Task: estimate the HSE result for Cu2GaO8Pb3SiTl (space group P-1, triclinic) (temperature: 300).
Answer: HSE06 κph(300 K) along the crystallographic c axis from the Peierls–Boltzmann equation 0.35 W/(m K)

Q: What does r²SCAN give for the (107) face of Cu-Ag-Au compound Cu6AgAu6 (space group I4/mmm, tetragonal)?
A: The electron work function is 4.75 eV.